Calculated properties

Compound & Symmetry & Theory & Remark & Enthalpy of formation [eV per atom] & observed \\
\hline
CoIr2Ni3GeSi5 & Pmm2 & rMS-RPBEl & doubtful: it includes the strain energy of another functional's geometry & -0.4 & - \\
W4Ir3RhCo2 & C2 & r2SCAN & doubtful: it includes the strain energy of another functional's geometry & -0.1 & - \\
CdSeO4 & Cmcm & r2SCAN+rVV10 & - & -1.0 & CdSeO4 (phase not stated): formation enthalpy -633 kJ/mol (single crystal, 298 K) \\
Ti4Ni4GeSi3 & Pm & PET-OMat-S (machine-learned potential) & - & -0.8 & - \\
Cs2SeS2 & Cmc21 & rSCAN & doubtful: it includes the strain energy of another functional's geometry & -1.0 & - \\
Ti2Ru6C & Fm-3m & PBEsol & - & -0.3 & - \\
Hf3Rh2PtAl3 & P-62m & SevenNet-0 (machine-learned potential) & doubtful: it relaxed to a cell whose proportions differ from the given one's by over 8% & -0.9 & - \\
PdS2Br6 & P-1 & rSCAN & doubtful: it includes the strain energy of another functional's geometry & -0.3 & - \\